Simulation summary

## beta-gallium oxide (C2/m, no. 12), Cr<sub>Ga</sub>, Ga site with 4 O ligands, mean bond length 1.84 Å, net spin moment 1 μB when the charge is +2 and 2 μB when it is +1, metastable geometry at charge +1
DD-r2SCAN results
remark: the host also self-traps holes; such values missed their lab check
E<sub>em</sub>^vert (h⁺ capture, initial q = +1): 0.15 eV
vertical photoionisation energy for hole release from charge state +2: 2.64 eV

## c-silicon, Tc<sub>i</sub>, spin magnetic moments of 0 and 1 μB in charge states +1 and 0, respectively
r2SCAN meta-GGA results
remark: such energies were too low in their lab check
vertical emission energy for recombination of a conduction band electron with the defect in charge state +1: 0.39 eV
vertical excitation energy from the defect level to the CBM, initial charge state 0: 0.42 eV
E<sub>em</sub>^vert (h⁺ capture, initial q = 0): 0.35 eV
vertical photoionisation energy for hole release from charge state +1: 0.38 eV

## monoclinic hafnium oxide, Rh<sub>Hf</sub>, spin magnetic moments of 1 and 0 μB in charge states 0 and -1, respectively
HSE06 hybrid DFT results
remark: such energies were too low in their lab check
vertical emission energy for recombination of a conduction band electron with the defect in charge state 0: 3.09 eV
vertical excitation energy from the defect level to the CBM, initial charge state -1: 4.72 eV

## alpha-alumina (R-3c, no. 167), Ir<sub>i</sub>, spin magnetic moments of 1 and 0 μB in charge states +2 and +1, respectively
DD-r2SCAN results
remark: such values missed their lab check
vertical emission energy for recombination of a conduction band electron with the defect in charge state +2: 2.37 eV
vertical excitation energy from the defect level to the CBM, initial charge state +1: 6.46 eV
E<sub>em</sub>^vert (h⁺ capture, initial q = +1): 3.69 eV
vertical photoionisation energy for hole release from charge state +2: 7.77 eV

## beta-Si3N4 (P63/m), interstitial C, net spin 1 μB at charge -3 and 0 μB at charge -4, in a metastable form at charge -3
DD-r2SCAN results
remark: one charge is never the lowest (negative U); the same atoms are lower as another defect; an unsure charge correction; such values missed their lab check
vertical emission energy for recombination of a conduction band electron with the defect in charge state -3: 0.61 eV
vertical excitation energy from the defect level to the CBM, initial charge state -4: 3.66 eV
E<sub>em</sub>^vert (h⁺ capture, initial q = -4): 3.29 eV
vertical photoionisation energy for hole release from charge state -3: 6.34 eV

## 4H-silicon carbide (P6<sub>3</sub>mc, no. 186), Mn<sub>Si</sub>, h configuration on the Si sublattice, M(q = -1) = 4 μ_B, M(q = -2) = 5 μ_B
r2SCAN meta-GGA results
remark: such energies were too low in their lab check
vertical emission energy for recombination of a conduction band electron with the defect in charge state -1: 0.32 eV
vertical excitation energy from the defect level to the CBM, initial charge state -2: 0.96 eV
E<sub>em</sub>^vert (h⁺ capture, initial q = -2): 1.65 eV
vertical photoionisation energy for hole release from charge state -1: 2.29 eV

## zinc-blende SiGe (F-43m), Se on Si's site, an ordered alloy, net spin 1 μB at charge +1 and 0 μB at charge 0
HISS results
remark: such values missed their lab check
vertical emission energy for recombination of a conduction band electron with the defect in charge state +1: 0.28 eV
vertical excitation energy from the defect level to the CBM, initial charge state 0: 0.33 eV
E<sub>em</sub>^vert (h⁺ capture, initial q = 0): 1.02 eV
vertical photoionisation energy for hole release from charge state +1: 1.07 eV

## monoclinic zirconia, S<sub>O</sub>, at the O site with 3 Zr neighbors (average distance 2.09 Å), spin moment 1 μB in the +1 charge state and 0 μB in the 0 charge state
r2SCAN meta-GGA results
remark: it has rearranged away from the named sites; one charge is never the lowest (negative U); such energies were too low in their lab check
vertical emission energy for recombination of a conduction band electron with the defect in charge state +1: 2.03 eV
vertical excitation energy from the defect level to the CBM, initial charge state 0: 4.07 eV

## IGZO (P2/m, no. 10), Li<sub>Zn</sub>, ordered cation arrangement, net magnetization 2 μB (q = +1), 1 μB (q = 0)
HSE06 hybrid DFT results
remark: such energies were too low in their lab check
vertical emission energy for recombination of a conduction band electron with the defect in charge state +1: 1.64 eV
vertical photoionisation energy for hole release from charge state +1: 1.38 eV

## alpha-quartz silica (P3<sub>2</sub>21, no. 154), C<sub>i</sub>, spin magnetic moments of 0 and 1 μB in charge states 0 and -1, respectively
DD-r2SCAN results
remark: such values missed their lab check
vertical emission energy for recombination of a conduction band electron with the defect in charge state 0: 1.46 eV
vertical excitation energy from the defect level to the CBM, initial charge state -1: 5.61 eV
E<sub>em</sub>^vert (h⁺ capture, initial q = -1): 4.97 eV
vertical photoionisation energy for hole release from charge state 0: 9.12 eV

## wurtzite gallium nitride, H<sub>i</sub>-Ge<sub>Ga</sub> complex, spin-polarized, total moment 1 μB at charge state +1 and 0 μB at charge state 0, not the lowest-energy structure but a metastable one at charge state 0
HISS results
remark: one charge is never the lowest (negative U); the pair isn't bound at some charges; such values missed their lab check
vertical emission energy for recombination of a conduction band electron with the defect in charge state +1: 0.17 eV
vertical excitation energy from the defect level to the CBM, initial charge state 0: 2.05 eV
E<sub>em</sub>^vert (h⁺ capture, initial q = 0): 2.01 eV
vertical photoionisation energy for hole release from charge state +1: 3.88 eV